Computed values

DFT (PBEsol) gives the RhSi grain boundary (MnP structure type, asymmetric, 41°, planes (1 -1 3)/(-2 -3 4)) (remark: not checked against measurements) a grain boundary energy of 1.3 J/m².

optB88-vdW//rev-vdW-DF2 predicts that CH3 on the Si-terminated (110) surface of Mo5Si3 (remark: the same calculation in rev-vdW-DF2 missed its lab check) has an adsorption energy (negative if bound) of -2.30 eV and a formation energy (against CH4(g) and H2(g)) of 0.11 eV.

r²SCAN ΔSCF predicts that As_Ga in zinc-blende gallium(III) phosphide in #216 (charge 0, atom: P with 3 Ga at 2.36 Å and 1 As at 2.47 Å, 2.5 Å from the defect) (remark: such values missed their lab check, which had only other elements) has a core-level P 2p binding-energy shift (relative to the perfect crystal) of -0.02 eV, an initial-state part of the P 2p shift (relative to the perfect crystal) of 0.30 eV and a final-state (screening) part of the P 2p shift (relative to the perfect crystal) of -0.32 eV.

ωB97X-D3(BJ) gives gaseous GeF2Cl2⁺ (doublet, cation of: dichlorodifluorogermane) a Ge-F distance (center to ligand) of 1.671 Å, a Ge-Cl distance (center to ligand) of 2.148 Å, a Cl-Ge-Cl angle of 78 degrees, a Cl-Ge-F angle of 115 degrees and a F-Ge-F angle of 114 degrees.

r²SCAN+rVV10 gives the reaction Hf-O + HF → Hf-F + H-O of one molecule with one Hf-O bond in amorphous HfO2 (at one 1.92 Å bond picked for a low transition state and for a low product, with the attacked Hf bonded to 7 O, and the leaving O to 2 Hf at an angle of 113° to the bond, before the molecule comes) (remark: a learned potential made the glass) a Bader charge of the attacked Hf of 2.59 e and a Bader charge of the leaving O of -1.23 e.

harmonic transition-state theory on RPBE//rev-vdW-DF2 predicts that the dissociation of adsorbed CH3NH to adsorbed CH3 and NH on Sc/Si-terminated ScSi(010) (c < a < b setting) (remark: the program warned about an electronic state) has a log10 of the backward rate constant in s⁻¹ (300 °C, per site at unit coverages) of -2.3.

HSE06 hybrid DFT gives a Ga vacancy with added H near the interface of amorphous SiO2 on amorphous InGaZnO4 (2.6 Å into the amorphous InGaZnO4 from interface 1) (remark: one site in one model; the defect moves or rebonds away from this site; includes a wider rearrangement of the stack; an unsure charge correction; not checked against measurements) a binding energy (positive if bound) relative to a free H atom (charge +3 before and after) of 5.45 eV and a binding energy (positive if bound) relative to a free H atom (Fermi level at the VBM of amorphous InGaZnO4) of 5.45 eV.

r²SCAN+rVV10 predicts that polar orthorhombic (Pca21) ZrO2 with Ba on 3.12% of the cation sites and compensating vacancies on 1.56% of the O sites (coherent with the (001) plane of the polar phase at -1% biaxial strain, in its own most stable orientation, one SQS supercell (Zr31BaO63)) (remark: not checked against measurements) has a shortest edge of the pseudocubic cell of 5.012 Å, a middle edge of the pseudocubic cell of 5.143 Å and a longest edge of the pseudocubic cell of 5.238 Å.

HSE06 hybrid DFT predicts that P_O in rhombohedral yttrium oxide fluoride (remark: the host's gap may be too narrow; not checked against measurements) has a transition level above valence band (+3/+1) of 3.04 eV, a transition level below conduction band (+3/+1) of 3.59 eV, a transition level above valence band (+1/-1) of 3.42 eV and a transition level below conduction band (+1/-1) of 3.21 eV.

r²SCAN-D4/SMD//B3LYP-D4 with 12 explicit outer waters gives the reaction of [Zn(H2O)6]²⁺ with C8H4O4²⁻ in water to give [Zn(C8H4O4)(H2O)5] and H2O (ligand, in any protonation state: phthalate) (remark: the same calculation in ωB97M-V/SMD missed its lab check; the method's mean absolute error on like measurements is 1.9 log units) a log10 of the binding constant at 25 °C of 4.5.

DD-RSH-CAM predicts that Ni_i in zinc-blende indium(III) phosphide in #216 has a distance from the Ni atom to its nearest neighbour, P (charge +2) of 2.50 Å and a distance from the Ni atom to its nearest neighbour, P (charge +1) of 2.50 Å.

HSE06 hybrid DFT predicts that β-TiCu3 (r²SCAN meta-GGA geometry, axes labelled b, c, a from longest to shortest) has a product ρλ of resistivity and mean free path (constant mean free path, along a) of 15.7 ×10⁻¹⁶ Ω m², a product ρλ of resistivity and mean free path (constant mean free path, along b) of 7.53 ×10⁻¹⁶ Ω m², a product ρλ of resistivity and mean free path (constant mean free path, along c) of 15.7 ×10⁻¹⁶ Ω m² and a product ρλ of resistivity and mean free path (constant mean free path, from the conductivity's mean over directions) of 11.5 ×10⁻¹⁶ Ω m².

ωB97M-V/SMD//B3LYP-D4 with no outer waters predicts that [Co(C2H7NO)(H2O)4]3+ in water (octahedral, singlet, ligand bound by 1 alcohol OH and 1 amine N, protonated at coordinated alcohol O; ligand, in any protonation state: ethanolamine) has an intrinsic atomic orbital charge on Co of 1.46 e, an intrinsic atomic orbital charge on the ethanolamine ligand of 0.65 e, a mean intrinsic atomic orbital charge per water ligand of 0.22 e and an intrinsic atomic orbital charge on the most positive H of 0.459 e.

r²SCAN+rVV10 predicts that the reaction Si-O + HBr → Si-Br + H-O of one molecule with one Si-O bond in carbon-doped oxide (SiCOH) with one CH3 per Si (amorphous Si22C22O33H66 model) (at one 1.64 Å bond picked for a low transition state, with the attacked Si bonded to O at 1.62, O at 1.64, O at 1.65 and C at 1.84 Å, and the leaving O to 2 Si at an angle of 127° to the bond, with the molecule beside it, before it reacts) (remark: the glass is a bond-switching model) has a distance from the attacked Si to the leaving O of 1.66 Å, a distance from the attacked Si to the molecule's Br of 3.90 Å, a distance from the molecule's Br to the transferred H of 1.46 Å and a distance from the leaving O to the transferred H of 1.76 Å.

r2SCAN meta-GGA predicts that an O atom (bonded to 1 In, 1 Ga and 2 Zn; 3.28 Å from the defect) at an O vacancy (charge 0; the missing O was bonded to 1 Ga and 2 Zn; nearest metals Ga at 1.4 Å, Zn at 1.6 Å, Zn at 2.4 Å, Zn at 3.2 Å and In at 3.5 Å) in amorphous InGaZnO4 of low density (5.24 g/cm³) (remark: not checked against measurements; a learned potential made the glass; with the core hole its sign may differ) has an initial-state O 1s binding-energy shift (relative to its element's mean in the defect-free film) of 0.18 eV and an initial-state O 1s binding-energy shift (relative to the same atom without the defect) of -0.33 eV.

PBE0-D3(BJ)//ωB97X-D3(BJ) predicts that the gas-phase dissociative electron attachment e⁻ + n-C5H12 → nBu⁻ + CH3 (parent molecule: pentane) (remark: not checked against measurements) has a thermochemical threshold energy at 0 K of 3.83 eV.

HSE06 on r²SCAN+rVV10 geometries predicts that a polar o-phase (Pca21) Hf0.5Zr0.5O2 (100) film with 6 layers of metal ions and vacuum on both sides (c as the polar axis, Hf layers alternating with Zr layers, each surface carrying 3 adsorbed H2O per 26 Å²) (remark: not checked against measurements; some molecules are loosely bound and turn easily; sensitive to the arrangement of H; the k-mesh can miss a band edge) has an ionisation energy (polarization's positive face) of 6.13 eV, an ionisation energy (polarization's negative face) of 7.46 eV, an electron affinity (polarization's positive face) of 0.70 eV, an electron affinity (polarization's negative face) of 2.03 eV and a computed band gap (counting any surface states) of 5.4 eV.

rev-vdW-DF2//r²SCAN+rVV10 gives the reaction H2O(g) → O(surface) + H2(g) on initially bare Cu(111), after adsorbing 6.1 O per nm² (0.66 nm² cell) (remark: r2SCAN+rVV10 missed its lab check) a mean reaction energy (from zero up to this coverage) of 0.87 eV.

PBE0-D3(BJ)//ωB97X-D3(BJ) predicts that the gas-phase fragmentation of W(NH2) into atomic tungsten and NH2 (remark: not checked against measurements; includes a large, rough spin-orbit shift; a ground state's spin is unsure) has a bond dissociation energy at 0 K of 3.46 eV.

rev-vdW-DF2 predicts that the elementary step Si3H8(ads) + I(ads) → SiH3SiH2SiH2(ads) + HI(ads) on the Si-terminated (110) surface of Mo3Si (remark: not checked against measurements; an adsorbate has partly split) has a reaction energy (each species adsorbed separately) of 0.92 eV.

r2SCAN meta-GGA predicts that the fcc Cu(111) / about 10 Å of melt-quenched Ta / fcc Cu(111) junction (mean of 3 small samples, listed from the bottom up, close-packed rows parallel, the two leads aligned) (remark: this method missed its lab check; a learned potential made the glass; the film is partly ordered) has a rigid work of separation (at the weakest rigid cut) of 2.87 J/m² and a relaxed work of separation (at the weakest rigid cut) of 2.61 J/m².

r2SCAN meta-GGA predicts that the V_Si-C_Si complex in beta-trisilicon tetranitride (charge -4, C1 symmetry, local vibrational mode: the 2nd highest of 2 found about its light atoms, in a phonon gap) (remark: the structure may be metastable in r2SCAN; further local modes may be missing; may lie within the host's longitudinal optical band) has a share of the mode's kinetic energy (on the defect's C) of 0.37, a share of the mode's kinetic energy (on an N 1.49 Å from the defect's C) of 0.11, a share of the mode's kinetic energy (on a nearby Si, the higher in share of 2 such) of 0.09, a share of the mode's kinetic energy (on a nearby Si, the lower in share of 2 such) of 0.08, a share of the mode's kinetic energy (on an N 1.50 Å from the defect's C) of 0.06 and a share of the mode's kinetic energy (on an N 1.25 Å from the defect's C) of 0.05.

transition-state theory on rev-vdW-DF2//r²SCAN+rVV10 predicts that tetrakis(dimethylamido)hafnium adsorbed on hydroxylated m-ZrO2(-111) with 4.5 × 10¹⁴ bridging OH/cm² (cell footprint 1.33 nm², gas pressure set to 10 Pa) (remark: not checked against measurements; includes a rearrangement of the surface) has a log10 of the equilibrium fractional coverage by the intact molecule, ignoring reactions (250 °C) of -0.3.

r²SCAN+rVV10 with PBEsol's Born charges and ε∞ gives the Ruddlesden-Popper phase Sr4Ti3O10 ((001)-oriented film under +0.5% biaxial strain, space group I4/mmm, axes of the ideal Ruddlesden-Popper cell with a ≤ b, single domain, 0 K, constant strain) (remark: this method missed its lab check; functionals disagree on whether it's polar) a mean static permittivity of 1120, a static permittivity normal to the film of 35.9, a static permittivity along a of 1660, a static permittivity along b of 1660 and a static permittivity along c of 35.9.